crystal  symmetry  case  functional  mean density of states in a window of roughly ±0.4 eV centred on E$_{F}$ [states/eV per atom]
ScZnSi  P-6m2  arsenic dopant on a silicon site, 1 out of 12  r2SCAN  0.410
beta-AgMgSb  -  -  PBE  0.313